When AgP₃Si₂ (Cmc2₁, #36) (gap: HSE06, wavelength: 365, period: 100, width: 30, height: 150) is calculated with r2SCAN with the gap of HSE06, with independent particles, the real part of the film's complex refractive index at 365 nm is 3.29 and the imaginary refractive index k of the film at 365 nm is 2.77.
When NbNi2Zn (Fm-3m) (gap: HSE06, wavelength: 365, period: 100, width: 30, height: 150) is calculated with r2SCAN, with independent particles, the real part of the film's complex refractive index at 365 nm is 3.58 and the imaginary refractive index k of the film at 365 nm is 3.42.
When the lithium cadmium tin antimonide Li₆Cd₅SnSb₄ (I4̄, #82) (gap: HSE06, wavelength: 365, period: 100, width: 30, height: 150) is calculated with r2SCAN with the gap of HSE06, with independent particles, the real part of the film's complex refractive index at 365 nm is 3.91 and the imaginary refractive index k of the film at 365 nm is 2.51.
When BiHf₂IrPt₂SbScSn (Imm2, #44) (gap: G0W0, wavelength: 365, period: 100, width: 30, height: 150) is calculated with r2SCAN with the gap of G0W0@r2SCAN, with independent particles, the real part of the film's complex refractive index at 365 nm is 3.70 and the imaginary refractive index k of the film at 365 nm is 2.70.
We ran r2SCAN+rVV10, with independent particles on ordered AgRh₂Ir₃Sb₄Te₃.₅Se₄.₅ (P3, #143) (gap: HSE06, wavelength: 365, period: 100, width: 30, height: 150) and found that its real part of the film's complex refractive index at 365 nm is 3.53 and its imaginary refractive index k of the film at 365 nm is 2.42.
We ran r2SCAN+rVV10 with the gap of HSE06, with independent particles on IrTe3 (P21/c) (gap: HSE06, wavelength: 365, period: 100, width: 30, height: 150) and found that its real part of the film's complex refractive index at 365 nm is 3.66 and its imaginary refractive index k of the film at 365 nm is 2.74.
When TiRe4N3 (P-6m2) (gap: HSE06, wavelength: 365, period: 100, width: 30, height: 150) is calculated with r2SCAN, with independent particles, the real part of the film's complex refractive index at 365 nm is 3.94 and the imaginary refractive index k of the film at 365 nm is 2.51.
When the copper cobalt oxide CuCo₃O₇ (P1̄, #2) (gap: HSE06, wavelength: 365, period: 100, width: 30, height: 150) is calculated with r2SCAN, with independent particles, the real part of the film's complex refractive index at 365 nm is 2.50 and the imaginary refractive index k of the film at 365 nm is 1.93.
When the protactinium osmium boride PaOs₃B (Pm3̄m, #221) (gap: HSE06, wavelength: 365, period: 100, width: 30, height: 150) is calculated with r2SCAN, with independent particles, the real part of the film's complex refractive index at 365 nm is 4.33 and the imaginary refractive index k of the film at 365 nm is 2.87.
When the scandium indium tin selenide ScInSnSe₄ (R3m, #160) (gap: HSE06, wavelength: 365, period: 100, width: 30, height: 150) is calculated with r2SCAN with the gap of HSE06, with independent particles, the real part of the film's complex refractive index at 365 nm is 3.80 and the imaginary refractive index k of the film at 365 nm is 2.10.
When Zn2Ru5Te12 (Pmn21) (gap: HSE06, wavelength: 365, period: 100, width: 30, height: 150) is calculated with r2SCAN+rVV10 with the gap of HSE06, with independent particles, the real part of the film's complex refractive index at 365 nm is 4.13 and the imaginary refractive index k of the film at 365 nm is 2.34.
When La6Al14Sn20Sb19 (P-3m1) (gap: HSE06, wavelength: 365, period: 100, width: 30, height: 150) is calculated with r2SCAN, with independent particles, the real part of the film's complex refractive index at 365 nm is 3.85 and the imaginary refractive index k of the film at 365 nm is 2.48.
We ran r2SCAN with the gap of HSE06, with independent particles on ordered Hf₂Ni₂GaSb₀.₅As₀.₅ (I4̄, #82) (gap: HSE06, wavelength: 365, period: 100, width: 30, height: 140) and found that its real part of the film's complex refractive index at 365 nm is 3.99 and its imaginary refractive index k of the film at 365 nm is 2.51.
We ran r2SCAN+U, with independent particles on the silver copper oxide Ag₅CuO₈ (P1̄, #2) (gap: HSE06, wavelength: 365, period: 100, width: 30, height: 150) and found that its real part of the film's complex refractive index at 365 nm is 1.95 and its imaginary refractive index k of the film at 365 nm is 2.35.
When AsGeTa (P4/nmm, #129) (gap: HSE06, wavelength: 365, period: 100, width: 30, height: 150) is calculated with PBEsol, with independent particles, the real part of the film's complex refractive index at 365 nm is 4.11 and the imaginary refractive index k of the film at 365 nm is 2.88.
When Ir₅Rh₃S₂Sb₈Se₆ (R3, #146) (gap: G0W0, wavelength: 365, period: 100, width: 30, height: 150) is calculated with r2SCAN with the gap of G0W0@r2SCAN, with independent particles, the real part of the film's complex refractive index at 365 nm is 3.90 and the imaginary refractive index k of the film at 365 nm is 2.48.